DFT results

Calculations on the reaction Ni(CH2CHCH2)(Cp)* → Ni(cyclo[CCHCHCHCH])(CH2CHCH2)* + H* on Ni-terminated δ-Ni2Si(100) (axes b < a < c) precovered with 5.7 CH3 per nm² (surface cell area 1.05 nm²) with rev-vdW-DF2 (remark: this method missed its lab check on clean surfaces' barriers; the layer rearranges into a higher form than its reference, and a lower one may exist; the barrier may be too low, as DFT didn't follow the whole path; any barrier to entering the layer is left out) yield an energy of the transition state relative to the gas-phase reactant of -0.07 eV.

With r2SCAN with a full core hole, we obtain for an O atom (of a hydroxyl; neighbours Ga at 1.96 Å (which has 5 O), Ga at 1.97 Å (5 O); H at 1.005 Å; 1.01 Å from the defect) at interstitial H (charge +1; as a hydroxyl; nearest metals Ga at 2.3 Å, Ga at 2.4 Å, Ga at 2.5 Å, Ga at 2.6 Å and Ga at 3.4 Å) in gallium zinc oxide (amorphous, 5 Ga per 1 Zn) (spectrum broadened by 1 eV, photon energies calibrated using the experimental ZnO peak) (remark: not checked against measurements; a learned potential made the glass; includes a lasting rearrangement of the glass) a peak cross-section of the O K-edge absorption (1st of 5 peaks) of 1.08 Mb, a peak cross-section of the O K-edge absorption (2nd of 5 peaks) of 1.13 Mb, a peak cross-section of the O K-edge absorption (3rd of 5 peaks) of 1.09 Mb, a peak cross-section of the O K-edge absorption (4th of 5 peaks) of 0.58 Mb and a peak cross-section of the O K-edge absorption (5th of 5 peaks) of 0.50 Mb.

Calculations on a Ga atom (bonded to 5 O at 1.82 to 2.25 Å) in indium gallium oxide (amorphous, 1 In per 2 Ga) (pristine structure from quench run 8) with r2SCAN (remark: such values missed their lab check; a learned potential made the glass) yield a quadrupole coupling C_Q of ⁷¹Ga of 22.7 MHz and a field-gradient asymmetry η of 0.55.

Calculations on Ti in place of one Ni atom 4.3 Å below the Al-terminated NiAl(100) surface with BEEF-vdW on rescaled rev-vdW-DF2 geometries (remark: the same calculation in rev-vdW-DF2 missed its lab check on pure metals; the clean slab may be magnetic) yield a substitution energy (Ti taken from solid Ti, Ni returned to ferromagnetic solid Ni) of 1.85 eV.

With LAK on r2SCAN geometries, we obtain for an O atom (bonded to 3 Ga; 3.90 Å from the defect) at interstitial H (charge -1; as a hydroxyl; nearest metals Ga at 2.2 Å, Ga at 2.3 Å, In at 2.7 Å, Ga at 3.3 Å and Ga at 3.6 Å) in indium gallium oxide (amorphous, 1 In per 5 Ga) (remark: such values missed their lab check; a learned potential made the glass; the structure isn't a minimum in HSE06; it may ionize in a larger cell; metals trap two of the electrons, and in HSE06 such forms are almost never as stable as charge +1) a quadrupole coupling C_Q of ¹⁷O of 5.80 MHz.

Calculations on polar orthorhombic (Pca21) ZrO2 with La on 6.25% of the cation sites and compensating vacancies on 1.56% of the O sites (clamped to the polar phase's (111) plane at +3% biaxial strain, in its own lowest orientation, one quasi-random Zr30La2O63 cell) with LDA (remark: not checked against measurements) yield an energy relative to the monoclinic film of 41.5 meV per formula unit.

Calculations on the gas-phase dissociative ionization e⁻ + BMe3(thf) → BMe3 + THF⁺ + 2 e⁻ (thf: tetrahydrofuran) with B2GP-PLYP-D3(BJ)//ωB97X-D3(BJ) (remark: not checked against measurements) yield a thermochemical threshold energy at 0 K of 9.61 eV.

Calculations on an O atom (bonded to 1 In and 3 Zn; 2.94 Å from the defect) at interstitial H (charge -1; as H on metal; nearest metals Ga at 1.7 Å, In at 1.9 Å, Zn at 2.8 Å, Zn at 2.9 Å and Zn at 3.2 Å) in amorphous mixed oxide of indium, gallium and zinc in the atomic proportions 1:1:2 with LAK on r2SCAN geometries (remark: such values missed their lab check; a learned potential made the glass; usually not the lowest form at this charge) yield a quadrupole coupling C_Q of ¹⁷O of 1.87 MHz.